Computed values

LiGaCl₄ (I4̄), under 2 GPa pressure; HSE06; calculated E_g^dir 6.211 eV